Simulation summary

We ran a mean-field microkinetic model on r2SCAN+rVV10//rev-vdW-DF2 (worse than guessing on published processes) on the thermal ALD cycle CoH(PF₃)₄ → purge → Si₂Cl₆ → purge → H₂ → purge for CoSi₂ on the Si-terminated (111) surface of CoSi₂ (doses: 10 Pa for 2 s then 100 Pa for 10 s then 100 Pa for 10 s, with 5 s purges) (remark: this model missed its lab check; growth from the precursor alone may be false; no growth of CoSi2; that may be false, as this functional puts deposition too far uphill; not yet steady) and found that its net growth per cycle (GPC) of Co at 400 °C is 0.0058 atoms/nm² and its net growth per cycle (GPC) of Si at 400 °C is 0.0074 atoms/nm².